DFT results

Sn2InAu (space group P-3m1) by PBE => mass per unit volume 8.300 g/cm³, mean nearest-neighbour (NN) spacing 2.923 Å, cell parameter a 4.535 Å, lattice parameter c 6.169 Å, mean In-site bond distance (CN = 8) 3.203 Å
Sc4PbSrO8 (space group Amm2) by PBE => mass per unit volume 5.475 g/cm³, mean nearest-neighbour (NN) spacing 2.157 Å, cell parameter a 10.77 Å, unit-cell edge length b 3.216 Å, lattice parameter c 10.55 Å, mean Sc-site bond distance (CN = 6) 2.166 Å
Au2VCS (space group P-6m2) by PBE => mass per unit volume 9.437 g/cm³, mean nearest-neighbour (NN) spacing 2.362 Å, cell parameter a 3.311 Å, mean Au-site bond distance (CN = 4) 2.672 Å
InBAl2N4 (space group Pmm2) by PBE => mass per unit volume 4.482 g/cm³, mean nearest-neighbour (NN) spacing 1.771 Å, cell parameter a 3.266 Å, unit-cell edge length b 4.689 Å, lattice parameter c 5.700 Å, mean B-site bond distance (CN = 5) 2.001 Å
VTaO4 (space group Cmmm) by PBEsol (remark: not the ground state) => mass per unit volume 7.590 g/cm³, mean nearest-neighbour (NN) spacing 1.980 Å, cell parameter a 6.510 Å, unit-cell edge length b 6.604 Å, lattice parameter c 3.012 Å, mean Ta-site bond distance (CN = 6) 1.986 Å
TaVSe5 (space group Pm), at 2 GPa by PBE => mass per unit volume 6.177 g/cm³, mean nearest-neighbour (NN) spacing 2.432 Å, smallest first-neighbour distance of vanadium 2.360 Å, longest center-to-vertex distance in the V coordination polyhedron 2.879 Å, volume change -10.61 %
cubic strontium nickel tungstate by PBEsol => mass per unit volume 7.067 g/cm³, mean nearest-neighbour (NN) spacing 2.098 Å, cell parameter a 7.846 Å, mean Ni-site bond distance (CN = 6) 2.004 Å [experiment: Sr2NiWO6 (tetragonal double perovskite, I4/m): density 6.97 g/cm³ (powder, nanostructure, 292 K, X-ray density, nanocrystalline, 49 nm crystallites, XRD Rietveld refinement)]
BiSbS3 (space group C2) by PBE => mass per unit volume 4.914 g/cm³, mean nearest-neighbour (NN) spacing 2.538 Å, cell parameter a 10.38 Å, unit-cell edge length b 8.229 Å, lattice parameter c 6.973 Å, angle between the a and c axes of the conventional cell 104.3 deg